Measurements on V2O4 (P21/c) find a formation enthalpy of -342 kcal/mol (298 K). DFT-PBEsol gives the vanadium oxide VO₂ (#225) a formation energy of -2.17 eV per atom.